Calculated properties

the gas-phase ligand exchange TiH2CpCl + SiH4 → TiH3Cp + SiH3Cl
functional: ωB97X-D3(BJ)
bond length r(Ti–Cl) (reactant 1, reacting bond): 2.20 Å
Mayer bond order (MBO) of the reactive Ti–Cl bond in the first reactant: 1.08
Ti Hirshfeld charge (first reactant): 0.34 e
r(Si-H) for the reacting bond of reactant 2: 1.48 Å
Mayer bond order of the second reactant's reacting silicon–hydrogen bond: 0.96
charge on the silicon centre in the second reactant by Hirshfeld partitioning: 0.29 e